Simulation summary

Crystal; Case; Theory; Remark; Result
amorphous InGaZnO4 of low density (5.24 g/cm³); "O atom (bonded to 1 In, 1 Ga and 1 Zn; 3.15 Å from the defect) at an O vacancy (charge 0; the missing O was bonded to 1 In, 1 Ga and 1 Zn; nearest metals Zn at 1.6 Å, Ga at 1.8 Å, In at 2.5 Å, Zn at 2.6 Å and In at 3.1 Å)"; LAK on r²SCAN geometries; "such values missed their lab check; a learned potential made the glass"; ¹⁷O quadrupole coupling constant (C_Q) 4.96 MHz
α-cristobalite SiO2(101) with OSiMe3 and OH coverages of 2.4 and 2.4 nm⁻²; "N atom (in a molecule with no bond to the surface; bonded to 2 C; accepting an H bond from O) of intact adsorbed pyridine, coverage 0.61 per nm²"; r²SCAN ΔSCF on r²SCAN+rVV10 geometries; "its lab check passed, but had no case like this; one of several forms of this termination"; binding energy Eb of the nitrogen 1s level with respect to the vacuum level of the surface without adsorbates (calibrated to one measured line) 404.48 eV